NdSbO4 (P2_1/c, No. 14) | DFT-r2SCAN | bulk modulus 157 GPa
Mn2FePd6Cu (I-4m2, No. 119) | PBE, unrelaxed | mean altermagnetic splitting in PBE 0.048 eV | largest altermagnetic splitting in PBE 0.31 eV | spin polarisation of a current along its best direction in PBE 5 % | largest site moment in PBE 3.72 μB